CdCoF4 (space group Cmmm, No. 65) (+3% shear strain between [001] and [100]) was studied in SevenNet-0 (machine-learned potential), where its strain energy per atom equals 1.145 meV/atom and its shear component of the stress tensor equals 0.846 GPa.
B12GeC2 (space group Cm, No. 8) was studied in rev-vdW-DF2 (remark: doubtful), where its conduction-band effective mass equals 0.44 mₑ.
Pb4Nb2O9 (space group P-3m1, No. 164) (at 2 GPa) was studied in SCAN, where its theoretical energy band gap equals 2.43 eV.
ordered Hf0.25Ti0.75Si (space group Pmmm, No. 47) (+1% biaxial strain in the (010) plane) was studied in PET-MAD-S 1.6 (machine-learned potential), where its strain energy per atom equals 1.538 meV/atom and its mean biaxial stress (tension positive) equals 1.566 GPa.
Within GGA-PBE, W2SeO9 (space group P4/mmm) is found to have a mean atomic volume of 13.7 Å³/atom.
Sr2AlBiO6 (space group P4/mmm) was studied in SCAN (remark: doubtful), where its near-Fermi-level density of states (DOS, window half-width ≈ 0.2 eV) equals 0.047 states/eV per atom.
ZrTa2 (space group I4/mmm, No. 139) was studied in PET-OMat-S (machine-learned potential), where its enthalpy of formation equals 0.09 eV atom⁻¹.
Within SevenNet-0 (machine-learned potential), RuNi3Ge3Si (space group Pm) (+1.2% biaxial strain in the (001) plane) (remark: doubtful: it relaxed to a cell whose proportions differ from the given one's by over 8%) is found to have a mean atomic volume of 13.7 Å³/atom.
Within rev-vdW-DF2, In3Ga3S2Se4 (space group Cm, No. 8) (-1% uniaxial strain along [100]) is found to have a directionally averaged hole effective mass (harmonic mean) of 0.172 mₑ, a strain energy per atom of 0.292 meV/atom and a longitudinal stress in uniaxial tension (+) or compression (−) of -0.279 GPa.
AgAlS2 (space group R3m) was studied in GGA-PBEsol (remark: without LO-TO splitting), where its highest optical phonon frequency at Γ equals 446 cm^-1.
Within GGA-PBEsol, FePdNiPt (space group P4/mmm, No. 123) (+2.4% biaxial strain in the (001) plane) is found to have a mean atomic volume of 13.3 Å³/atom.
CsInS2 (space group I4/mcm) was studied in MACE-MPA-0 (machine-learned potential), where its enthalpy of formation equals -0.91 eV atom⁻¹.